DFT results

1. amorphous InGaZnO4, O atom (neighbours Ga at 1.87 Å (which has 4 O), Zn at 2.07 Å (2 O), In at 2.16 Å (5 O), Zn at 2.17 Å (4 O); 3.56 Å from the defect) at an O vacancy holding one H (charge -1; as H on metal; the missing O was bonded to 1 Ga and 2 Zn; nearest metals Zn at 1.9 Å, Ga at 2.0 Å, Zn at 2.1 Å, Ga at 2.6 Å and Zn at 2.9 Å): HSE06 on r2SCAN geometries (remark: such values missed their lab check; a learned potential made the glass; metals trap two of the electrons, and in HSE06 such forms are almost never as stable as charge +1; includes a lasting rearrangement of the glass) ¹⁷O NMR quadrupolar coupling parameter C_Q 3.41 MHz, electric field gradient asymmetry parameter 0.45